Computed values

## distrontium silicate (I4/mmm, No. 139)
DFT (LDA) results
lowest optical-branch frequency at the BZ center (negative for an imaginary mode): 157.4 cm-1

## Zn₆SSe₄Te (P3m1, No. 156)
Stillinger-Weber (force field) results
lowest optical-branch frequency at the BZ center (negative for an imaginary mode): 37.14 cm-1

## Hf3TiC3N (Amm2)
PET-MAD-S 1.6 (machine-learned potential) results
lowest optical-branch frequency at the BZ center (negative for an imaginary mode): 116.2 cm-1

## Sc4P3Bi (Pm-3m)
MACE-MPA-0 (machine-learned potential) results
lowest optical-branch frequency at the BZ center (negative for an imaginary mode): 61.94 cm-1

## Zr₂NiSbP (P6₃/mmc, No. 194)
MACE-MPA-0 (machine-learned potential) results
lowest optical-branch frequency at the BZ center (negative for an imaginary mode): 70.34 cm-1

## AgCu5 (P2/m)
DFT (r2SCAN) results
lowest optical-branch frequency at the BZ center (negative for an imaginary mode): 69.02 cm-1

## InNbF8 (Amm2)
PET-MAD-S 1.6+D3(BJ) (machine-learned potential) results
lowest optical-branch frequency at the BZ center (negative for an imaginary mode): 50.78 cm-1

## CrPt4Zn (P4/mmm)
PET-OMat-S (machine-learned potential) results
remark: not the ground state
lowest optical-branch frequency at the BZ center (negative for an imaginary mode): 59.09 cm-1